DFT results

a-Fe59Co21Hf20 was studied in r2SCAN (remark: a learned potential made the glass), where its specific heat capacity in the harmonic approximation at 500 K equals 0.298 kJ/(kg K) and its specific heat capacity in the harmonic approximation at 600 K equals 0.301 kJ/(kg K). melt-quenched amorphous S73As19Te8 was studied in r2SCAN+rVV10 (remark: a learned potential made the glass), where its specific heat capacity in the harmonic approximation at 100 K equals 0.294 kJ/(kg K), its specific heat capacity in the harmonic approximation at 150 K equals 0.372 kJ/(kg K), its specific heat capacity in the harmonic approximation at 200 K equals 0.420 kJ/(kg K), its specific heat capacity in the harmonic approximation at 250 K equals 0.449 kJ/(kg K), its specific heat capacity in the harmonic approximation at 300 K equals 0.468 kJ/(kg K) and its specific heat capacity in the harmonic approximation at 400 K equals 0.490 kJ/(kg K).